Calculated properties

Calculations on Y2CuAu3Ge4 (P-4m2) with r2SCAN yield a formation energy per atom of -0.50 eV atom⁻¹.